Within DFT (LDA), a Pb-on-Mg substitution in MgAg2Zn (space group Fm-3m) (1-in-8 replacement) is found to have a density of states within about 0.4 eV of the Fermi level of 0.255 states/eV per atom. CaPt7Bi2P2 (space group I4/mmm) was studied in mBEEF, where its density of states within about 0.4 eV of the Fermi level equals 0.348 states/eV per atom. Within DFT-PBEsol, a Ru-on-Fe substitution in L12 Fe3Ga (1-in-24 replacement) is found to have a density of states within about 0.4 eV of the Fermi level of 0.695 states/eV per atom, a spin polarisation near the Fermi level of -15.51 %, a net spin moment of the cell of 53.93 μB and a largest spin moment on one atom of 2.392 μB. Within DFT (r2SCAN), a Ti-on-Ta substitution in TaPd2 (space group Immm) (1-in-9 replacement) is found to have a density of states within about 0.4 eV of the Fermi level of 0.570 states/eV per atom. Within r2SCAN+rVV10, Pt3Ir2Co (space group Cmmm) is found to have a density of states within about 0.4 eV of the Fermi level of 1.156 states/eV per atom, a spin polarisation near the Fermi level of -8.33 % and a largest spin moment on one atom of 2.237 μB. Within HSE06+D3(BJ), TiMo3Se6Te2 (space group Imm2) is found to have a density of states within about 0.4 eV of the Fermi level of 0.249 states/eV per atom. Neutral antisite Ru on the Yb sublattice in YbRu2P2 (space group I4/mmm) (25 atoms per supercell) was studied in DFT (r2SCAN) (remark: doubtful: the average over energy may be far from the value at the Fermi level itself, and can even change the other way), where its density of states within about 0.4 eV of the Fermi level equals 1.663 states/eV per atom. MnAl6 (space group Cmcm) was studied in rev-vdW-DF2, where its density of states within about 0.4 eV of the Fermi level equals 0.332 states/eV per atom. A Pd-on-Au substitution in A15 Ti3Au (1-in-16 replacement) was studied in DFT (r2SCAN), where its density of states within about 0.4 eV of the Fermi level equals 1.000 states/eV per atom. Within r2SCAN+SOC, Cd substituting for Zn in SrAu2Zn2 (space group I4/mmm) (10% Cd) is found to have a density of states within about 0.4 eV of the Fermi level of 0.388 states/eV per atom. A Sn-on-Ga substitution in ScZn2Ga (space group P4/mmm) (1-in-8 replacement) was studied in hybrid DFT (HSE06), where its density of states within about 0.4 eV of the Fermi level equals 0.417 states/eV per atom. Ge substituting for Si in YbOs2Si2 (space group I4/mmm) (1 in 10) was studied in r2SCAN+rVV10, where its density of states within about 0.4 eV of the Fermi level equals 0.440 states/eV per atom.